Computed values

Within optB86b-vdW, Sc4PdPt17Bi2 [I4mm, tetragonal] is found to have an average DOS within approximately ±0.4 eV of the Fermi level of 0.524 states/eV per atom.
A Mg-for-Al substitution (11-fold site) in Cu2Al3 [P-3m1, trigonal] (on 1 of 18 sublattice sites) was studied in TASK, where its average DOS within approximately ±0.4 eV of the Fermi level equals 0.213 states/eV per atom.
An As-for-Sn substitution in Ba5In2Sn [Fmmm, orthorhombic] (on 1 of 4 sublattice sites) was studied in r²SCAN+SOC, where its average DOS within approximately ±0.4 eV of the Fermi level equals 0.933 states/eV per atom.
Within DFT-r2SCAN, S substituting for N in TaNbN2 [P-3m1] (25% S) is found to have an average DOS within approximately ±0.4 eV of the Fermi level of 0.417 states/eV per atom.
Within BEEF-vdW, Au substituting for Rh in ScTiRh [P4/nmm] (1 in 8) is found to have an average DOS within approximately ±0.4 eV of the Fermi level of 1.089 states/eV per atom.
Within TM, an O-for-N substitution in Sr3IrN3 [P6_3/m, hexagonal] (on 1 of 12 sublattice sites) is found to have an average DOS within approximately ±0.4 eV of the Fermi level of 0.592 states/eV per atom.
An Y-for-La substitution in La2Au3GaAl4 [C222, orthorhombic] (on 1 of 6 sublattice sites) was studied in DFT-r2SCAN, where its average DOS within approximately ±0.4 eV of the Fermi level equals 0.407 states/eV per atom.
Within OFR2, a neutral vacant Ti site (site 1 of 2) in Ti4InSnC2 [P-6m2, hexagonal] (supercell size: 32 atoms) is found to have an average DOS within approximately ±0.4 eV of the Fermi level of 0.410 states/eV per atom.